First-principles data

## hydroxylated m-HfO2(-111) slab carrying 2.3 terminal OH and 2.3 bridging OH groups per square nanometre, reaction O-H* + SiI4 → O-SiI3* + HI (first ligand exchange), in-plane supercell area of 1.31 nm²
r²SCAN+rVV10 results
remark: the reference surface relaxed to a lower form; the surface rearranged as it relaxed
slab HOMO energy vs. vacuum before reaction: -6.82 eV
position of the initial slab's lowest empty electronic state relative to E_vac: -2.02 eV
slab HOMO energy vs. vacuum after reaction (any gas-phase product removed): -6.84 eV
E_LUMO of the reacted slab vs. vacuum (any gas-phase product removed): -2.99 eV

## the reaction HCOOH* → COOH* + H* on Mo(110) precovered with 1.8 CH2CHCHCH2 per nm², 1.12 nm² cell
harmonic transition-state theory on optB88-vdW//rev-vdW-DF2 results
remark: the same calculation in rev-vdW-DF2 missed its lab check on clean surfaces' barriers; the layer has a lower arrangement that the search missed; the barrier may be too high, as the path starts above the reactants' lowest state
log10 of the forward rate constant in s⁻¹ at 200 °C: 10.2
log10 of the forward rate constant in s⁻¹ at 300 °C: 10.8
log10 of the forward rate constant in s⁻¹ at 400 °C: 11.2
log10 of the backward rate constant in site⁻¹ s⁻¹ at 300 °C and unit coverages: 4.3

## hexagonal Si (space group No. 194), hexagonal-diamond structure, in tension along [2-1-10], other stresses relaxed
RPBE results
remark: the same calculation in r2SCAN missed its lab check
ideal strength in tension (first peak of the true stress vs. strain curve): 19.3 GPa

## bare cubic TaN(100), distorted, surface Ta atom (bonded to 5 N, and to O of the adsorbate; 0.4 Å below the adsorbate-free surface's top heavy atom) beside intact adsorbed OH, coverage 0.65 per nm²
r²SCAN on r²SCAN+rVV10 geometries results
remark: the thin slab distorts; the surface is metastable, as it has a lower form
Bader atomic charge q(Ta) in the electronic ground state: 2.15 e
atoms-in-molecules (AIM) charge on Ta with the core vacancy present and its charge counted: 1.67 e

## HCOOH* → CHOH* + O* on Ru(0001) precovered with 2.0 CH2CHCHCH2/nm², in-plane cell area 1.02 nm²
rev-vdW-DF2 results
remark: not checked against measurements; an adsorbed state may be short-lived
ΔE_r (each adsorbed species calculated separately): -0.41 eV

## α-quartz SiO2 (space group P3221), Ag on Si's site, net spin 1 μB at charge -2 and 0 μB at charge -3, in a metastable form at charge -3
DD-r²SCAN results
remark: an unsure charge correction
generalized coordinate change ΔQ, charge states -2/-3: 7.90 amu^½ Å
ΔR_max between charge states -2 and -3: 0.78 Å

## zinc substituting for boron next to an adsorbed hydrogen atom in suspended monolayer h-BN
rev-vdW-DF2 results
charge state with the lowest formation energy at midgap E_F: 0.00 e

## 3C-SiC (space group F-43m), Cu on C's site, charge +2, 1 unpaired electron, no free-carrier scattering, 1e20 defects/cm³
PBEsol (partly with r²SCAN force constants) + T-matrix and Boltzmann transport results
remark: the same calculation in r2SCAN missed its lab check on dopants that give free carriers; the defect's scattering is probably a little low; leaves out scattering by the defect's spin or reorientation; rough, as its electronic state depends on the k-points; sensitive to a small gap between the defect's levels
average phonon-defect scattering rate at 2 THz due to force-constant changes only: 2.8 ns⁻¹
average phonon-defect scattering rate at 3 THz due to force-constant changes only: 54 ns⁻¹
average phonon-defect scattering rate at 4 THz due to force-constant changes only: 330 ns⁻¹
average phonon-defect scattering rate at 6 THz due to force-constant changes only: 170 ns⁻¹
average phonon-defect scattering rate at 8 THz due to force-constant changes only: 150 ns⁻¹
average phonon-defect scattering rate at 12 THz due to force-constant changes only: 140 ns⁻¹

## theta-Al2O3, fluorine–nitrogen defect pair (FO–NO), charge -1, spin 1/2, on the O site with 3 Al at a mean 1.83 Å and the O site with 4 Al at a mean 1.93 Å, about C1 symmetry, nucleus: Al with 3 O at 1.77 to 1.80 Å and 1 F at 1.82 Å, with the most spin
hybrid DFT (HSE06) results
remark: this charge is never the stable one; the isotropic part lacks core polarization
principal ²⁷Al hyperfine coupling of smallest magnitude: 463 MHz
intermediate-magnitude principal component of A(²⁷Al): 464 MHz
aluminum-27 A-tensor principal value with the largest magnitude: 535 MHz

## pristine Co(0001), ordered monolayer of the carboxylic acid C12H22O2 (R-COOH → RCOO* + ½ H2, R = undec-10-enyl), areal density 4.76 nm⁻², 1-molecule supercell
rev-vdW-DF2 results
remark: this kind of calculation missed its lab check
monolayer thickness (top atom of the uncoated surface to top atom of the molecules, excluding H): 14.6 Å

## elementary step CH3CH* + O* → CH3C* + OH* on Pt(111)
RPBE//rev-vdW-DF2 results
remark: not checked against measurements
ΔE_r (each adsorbed species calculated separately): -0.88 eV

## gaseous OsC10H17 in the saturated vapor over solid Os2(C5Me5)2H4, P2/c phase, molecular solid, 2 formula units in each primitive cell
r²SCAN-D4//rev-vdW-DF2 results
remark: the same calculation in rev-vdW-DF2 missed its lab check on differences between like compounds; melting and decomposition are ignored; this method overstates metal-organics' vapor pressures, on average over tenfold; a very soft mode may overstate the entropy and pressure
molar fraction at a saturation vapour pressure of 1 Torr: 5.3e-26